Simulation summary

W substituting for Nb (site 2 of 2) in Nb2C [Pnma] (1 in 16) was studied in HSE06, where its ΔE_sub equals 0.7 eV. Hf substituting for Sc (site 2 of 2) in Sc3S4 [Cmmm] (1 in 12) was studied in r²SCAN, where its ΔE_sub equals 1.3 eV. Within PET-OMat-S (machine-learned potential), Re substituting for Ir in Ir [I4/mmm] (1 in 36) is found to have a ΔE_sub of -0.7 eV. Au substituting for Pd (site 1 of 3) in Pd4Ni2Ge2Si [Amm2] (1 in 16) was studied in optB88-vdW (remark: doubtful: it includes the strain energy of another functional's geometry), where its ΔE_sub equals 0.9 eV. Mg substituting for Ca in ordered Ba0.5Ca0.5AgZn [C2/m] (1 in 4) was studied in PBEsol, where its ΔE_sub equals 0.3 eV. Within OFR2, Ge substituting for As in Ti4N2AsSb [P-6m2] (1 in 4) (remark: doubtful: it includes the strain energy of another functional's geometry) is found to have a ΔE_sub of 0.8 eV. Within r²SCAN, N substituting for Te in Nb5Te4 [I4/m] (1 in 12) is found to have a ΔE_sub of 0.3 eV. Li substituting for Pd in ErPdCu4 [F-43m] (1 in 4) was studied in HSE06 (remark: doubtful: it includes the strain energy of another functional's geometry), where its ΔE_sub equals -9.0 eV. Within TPSS, Ga substituting for Hg (next to 3 S and 1 Te) in ordered Cd0.5Hg0.5S0.75Te0.25 [Pm] (1 in 8) (remark: doubtful: it includes the strain energy of another functional's geometry) is found to have a ΔE_sub of -0.4 eV. Within HSE06, Co substituting for Ni in PtPdNi2Si2 [P4mm] (1 in 8) is found to have a ΔE_sub of 0.7 eV. Within HSE06, Sr substituting for Na in KNa2BO3 [Pmmn] (1 in 8) (remark: doubtful: it includes the strain energy of another functional's geometry) is found to have a ΔE_sub of 0.9 eV. Within LDA, Te substituting for S (site 2 of 2) in TaS2 [R-3m] (1 in 16) is found to have a ΔE_sub of 1.5 eV. Ga substituting for Ta in double perovskite Sr2AlTaO6 [Fm-3m] (1 in 4) was studied in r²SCAN, where its ΔE_sub equals 8.6 eV. As substituting for S (site 3 of 3) in ordered Mg0.5Cd0.5S0.5Se0.5 [P3m1] (1 in 9) was studied in PBEsol, where its ΔE_sub equals 3.1 eV. Sb substituting for Si in SiBi3S6 [Cmc2_1] (1 in 4) was studied in PET-OMat-S (machine-learned potential), where its ΔE_sub equals 1.1 eV. Within PBEsol, Rh substituting for Ir in Mn4IrCoSi2 [P-4m2] (1 in 4) is found to have a ΔE_sub of -0.1 eV.